Calculated properties

Formula; Space group; Functional; Result
tetragonal BaAg₂SiS₄(100) surface; #121; r²SCAN+rVV10; E_vac − E_VBM 5.21 eV
tetragonal Sr₂GaTaO₆; #87; HSE06; "computed smallest valence-to-conduction band separation at the same k-point 5.69 eV; computed energy gap including spin-orbit interaction 5.59 eV"